With r2SCAN+rVV10, we obtain for S-site P (P_S) (site 3 of 3) in monoclinic PtBa₆S₅ in C2/m, No. 12 (1 in 15) a calculated largest spacing between adjacent energy levels near the Fermi level of 1.470 eV and a calculated E_gap (HOMO-LUMO) of 0.588 eV.
Calculations on a (110) slab of orthorhombic TaYN₂O in Pmc2₁, No. 26 (9.0 Å film) with HISS (remark: doubtful: it includes the strain energy of another functional's geometry) yield a surface energy per unit area of 2.22 J m⁻².
With r2SCAN meta-GGA, we obtain for Pt substituting for W in scheelite SrWO4 in I41/a (25% Pt) a total spin moment ms of the cell of 2 μB and a largest single-site spin moment (m_max) of 0.576 μB.
Calculations on the (100) surface of AlB2P2As in I-4m2 (3.4 Å film) with HSE06 hybrid DFT yield a calculated band-gap energy of 1.94 eV.